| Compound | Method | Remark | Result |
|---|---|---|---|
| S for Ge in the film (site 15, with 5 Ti and 1 Ge as neighbours) at a contact of amorphous Ti0.50(Si,Ge)0.50 on Si0.5Ge0.5, wide sample 7 | HSE06 + spin-orbit coupling | - | segregation energy E_seg from the bulk -3.33 eV; electron SBH shift -0.0367 eV |
| As substituting for Si in plane 4 (site 6, 4 Si neighbors) at the a-Ti0.50Si0.50/Si interface, wide sample 6 | r²SCAN | - | dopant-induced volume change 1.19 Å³; residual energy E_res after removing the dopant 0.00082 eV; absolute residual volume change after dopant removal 0.22 Å³ |
| As-doped a-Ti0.50(Si,Ge)0.50/Si0.5Ge0.5 contact (wide sample 6, dopant on Si site 3 in plane 2, coordination: 2 Ge + 2 Si) | a tunnelling model on r²SCAN (VASP, relaxed) | - | decimal logarithm of the specific contact resistivity in ohm cm² -9.09 |
| sample 1 of the Si/amorphous Ti0.50Si0.50 junction with Si replaced by Al at site 7 of the film (neighbour shell of 6 Ti and 2 Si) | r²SCAN (our DFT code, unrelaxed) | - | segregation energy E_seg from the bulk -0.828 eV; electron SBH shift 0.0165 eV |
| Σ17(410) grain boundary in tungsten containing an interstitial boron impurity at site 1 | PET-MAD (a learned potential) | - | segregation energy per point defect -4.06 eV; GB excess volume 0.349 Å |
| sample 2 of the Si/amorphous Ti0.62Si0.38 junction with Si replaced by Sb at site 11 of the film (neighbour shell of 6 Ti and 2 Si) | r²SCAN | - | dopant-induced volume change 9.37 Å³; residual energy E_res after removing the dopant 0.00028 eV; absolute residual volume change after dopant removal 0.0077 Å³ |
| Sb substituting for Ge in the amorphous Ti0.50(Si,Ge)0.50 contact film on Si0.5Ge0.5 (site 20 with 7 Ti, 1 Ge and 1 Si neighbors, wide sample 6) | HSE06 + spin-orbit coupling | - | segregation energy E_seg from the bulk -0.622 eV; electron SBH shift -0.00483 eV |
| Al diffusion via the Ge–O–Si⁴⁺ path at a +1.5%-strained Si(111)/SiO2 interface (model A, Ge on a Si³⁺ site, across site 40, ∠Si–O–Si = 159°) | PET-MAD (a learned potential) | - | energy change ΔE of the diffusion jump 1.49 eV; energy barrier for the hop 2.75 eV |
| Cu Σ5(310) GB with a vacancy at its small-volume site (2× supercell) | PET-MAD (a learned potential) | - | segregation energy per point defect -0.417 eV; grain boundary formation energy 1.25 J/m^2; GB excess volume 0.399 Å |
| sample 11 of the Si/amorphous Ti0.50Si0.50 junction with Si replaced by C at site 1 of the film (neighbour shell of 6 Ti and 2 Si) | r²SCAN (our DFT code, unrelaxed) | - | segregation energy E_seg from the bulk -0.114 eV; electron SBH shift 0.00384 eV |
| B hopping along Si⁰-Si³⁺-O at a Si(110)/SiO2 interface, model A (entry 1: Si-Si 2.33 Å, Si-O-Si 125°) at +1.0% strain with charge +1 | r²SCAN (CP2K, on a learned potential's structure) | - | energy change ΔE of the diffusion jump -0.978 eV; energy barrier for the hop 0.88 eV |
| a-Ti0.62(Si,Ge)0.38/Si0.5Ge0.5 contact with B substituted for Ge at site 2 of layer 1 (coordinated by 3 Ti and 1 Si, sample 3) | r²SCAN (VASP, relaxed) | - | segregation energy E_seg from the bulk 0.0934 eV; electron SBH shift -0.0177 eV; dopant-induced volume change -7.99 Å³ |
| Si diffusion via O–Si⁴⁺–O at the SiO2/Si(001) interface strained by -3.0% (model B, hop around site 1, ∠Si–O–Si = 123° and 150°) | r²SCAN (CP2K, relaxed) | - | energy change ΔE of the diffusion jump -0.856 eV; energy barrier for the hop 0.428 eV |
| copper jump along Si⁰→Si³⁺→O in -1.5% strained Si(111)/SiO2 interface model E (entry 1: Si-Si distance 2.33 Å, Si-O-Si angle 114°) | PET-MAD (a learned potential) | - | formation energy E_f relative to the atom in bulk crystalline Si -0.0105 eV; energy barrier for the hop 2.72 eV |
| O on Re(0001) under +6.5% strain | the mean of r²SCAN and BEEF-vdW | may be unconverged | Φ(1/4 ML) − Φ(clean) 0.10 eV |
| a Σ3(112) grain boundary in Mo with O in hole 1 | r²SCAN (our DFT code, relaxing) | - | segregation energy per point defect -1.74 eV; GB excess volume 0.580 Å; area-specific resistance 1.211 fΩ m² |